First-principles data

* triclinic LiAgSn$_{2}$F$_{10}$·2H$_{2}$O [P1], (101) surface: r2SCAN (remark: perhaps lowered by a distortion) surface energy 0.23 J/m2